- orthorhombic Cu₆InSi (Pmm2), neutral Cu vacancy (site 1 of 4), 32-atom cell, chemical potentials of the pure elements: r2SCAN meta-GGA formation energy 0.7 eV